First-principles data

With RPBE on r2SCAN geometries, we obtain for one impact of a neutral 50 eV Ar atom on Si(111)-H (one H per top Si atom) with F substituted for H at 5.2 nm⁻² (normal incidence at 0 K, aimed 0.1 Å off the highest Si, the path missing an H 1.5 Å above the top by 0.10 Å and a top-level Si by 0.10 Å) (remark: not checked against measurements; one trajectory, not a mean) a residual energy change ΔE (relaxed slab and departed species at rest minus unperturbed slab and free projectile) of 8.99 eV.